First-principles data

When an In atom (bonded to 6 O; 3.35 Å from the defect) at interstitial H (charge +1; as a hydroxyl; nearest metals In at 2.6 Å, Zn at 2.6 Å, In at 2.6 Å, In at 2.6 Å and In at 2.7 Å) in non-crystalline In–Ga–Zn oxide with [In]:[Ga]:[Zn] = 5:1:3 is calculated with LAK on r2SCAN geometries (remark: such values missed their lab check, which had only other elements; a learned potential made the glass), the C_Q (e²qQ/h) of ¹¹⁵In is 255 MHz.

We ran optB88-vdW//rev-vdW-DF2 on a (10-11)-oriented surface of WAl$_5$ (P6$_3$22, no. 182) (outer planes as cut: Al/Al/W/Al at depths of 0.0/0.3/0.6/1.0 Å) (remark: not checked against measurements) and found that its surface energy γ (at mid-range chemical potentials) is 1.98 J/m².

When a Ga atom (with a share of the trapped electrons; neighbours O at 1.85, 1.90 and 1.90 Å; nearest metal Ga at 2.58 Å; 1.67 Å from the defect) at an O vacancy (charge 0; the missing O was bonded to 3 Ga; nearest metals Ga at 1.5 Å, Ga at 1.7 Å, Ga at 2.2 Å, Ga at 3.3 Å and Ga at 3.5 Å) in am-Ga$_2$O$_3$ is calculated with r2SCAN ΔSCF (remark: not checked against measurements; a learned potential made the glass), the gallium 2p core-level binding energy minus its mean value in the film without defects is -0.20 eV.

When an O atom (bonded to 3 In; 3.17 Å from the defect) at an O vacancy holding two H (charge +2; as one H on metal and a hydroxyl; the missing O was bonded to 2 In and 1 Ga; nearest metals Ga at 1.8 Å, In at 2.1 Å, In at 3.0 Å, Ga at 3.7 Å and Ga at 3.7 Å) in am-InGaZnO$_4$ is calculated with HSE06 on r2SCAN geometries (remark: such values missed their lab check; a learned potential made the glass; the sign means little, as η is near 1), the NQCC C_Q for ¹⁷O is 4.36 MHz.